Calculated properties

Formula, System, Functional, Remark, "q(EF = E_VBM), a-InGa3Zn2O8 [e]", Stable charge state with the Fermi level at the conduction band minimum of a-InGa3Zn2O8 [e]
interstitial O near the interface of amorphous HfO2 on amorphous InGa3Zn2O8, "0.7 Å into the amorphous HfO2 from interface 1, bonded to 2 O at charge +2, bonded to 2 Hf + 2 Zn at charge -2", DFT-HSE06, one site in one model; shallow levels aren't counted; includes a wider rearrangement of the stack, 2, -2